[r2SCAN+rVV10] Pnma LaGaO3(100) on top of P4mm BaTiO3(110): work of separation = 2.97 J/m², minimum distance across the interface d_min = 1.96 Å, interface dipole potential step ΔV = 0.181 eV